{"formula": "La2Cu3", "sg": "Cmcm, no. 63", "xc": "DFT (r2SCAN)", "enthalpy of formation [eV atom⁻¹]": -0.17}
{"formula": "YMgNi2Sn2", "sg": "P-3m1, no. 164", "xc": "DFT (PBEsol)", "enthalpy of formation [eV atom⁻¹]": -0.49}
{"formula": "VSiO3", "sg": "C2/c, no. 15", "xc": "r2SCAN+U", "enthalpy of formation [eV atom⁻¹]": -2.74}
{"formula": "GdPt4In", "sg": "F-43m, no. 216", "xc": "DFT (r2SCAN)", "enthalpy of formation [eV atom⁻¹]": -0.86}
{"formula": "MgCdZn2Se4", "sg": "I-42m, no. 121", "xc": "hybrid DFT (HSE06)", "enthalpy of formation [eV atom⁻¹]": -0.97}
{"formula": "CaPd4Al8", "sg": "I4/mmm, no. 139", "xc": "r2SCAN+rVV10", "enthalpy of formation [eV atom⁻¹]": -0.69}
{"formula": "TiRhZn", "sg": "P63/mmc", "xc": "DFT (r2SCAN)", "enthalpy of formation [eV atom⁻¹]": -0.54}
{"formula": "Nd2Hf2O7", "sg": "Fd-3m, no. 227", "xc": "hybrid DFT (HSE06)", "enthalpy of formation [eV atom⁻¹]": -3.63}